crystal  symmetry  system  theory  remark  result
gray antimony (Sb)  -  -  r²SCAN  -  density of states within about 0.4 eV of the Fermi level 0.148 states/eV per atom
GeBiSbTe4  -  freestanding sheet  HSE06  doubtful  ionization energy 5.49 eV
1T-SnSe2  P-3m1, trigonal  freestanding sheet, number of layers: 3  r²SCAN+rVV10  -  ionization energy 6.24 eV
Si2GeN4  P21/m  neutral Si-on-Ge antisite, 42-atom cell  PBE+D3(BJ)  -  calculated widest gap near the Fermi level 3.735 eV; calculated gap between filled and empty levels 3.735 eV